amorphous mixed oxide of indium, gallium and zinc in the atomic proportions 3:1:2, O atom (bonded to 2 In, 1 Ga and 1 Zn; 3.67 Å from the defect) at an O vacancy (charge 0; the missing O was bonded to 2 In, 1 Ga and 1 Zn; nearest metals In at 1.7 Å, Ga at 1.8 Å, In at 2.7 Å, Zn at 2.7 Å and Ga at 3.6 Å) / LAK on r2SCAN geometries (remark: such values missed their lab check; a learned potential made the glass) / oxygen-17 quadrupolar coupling C_Q 3.94 MHz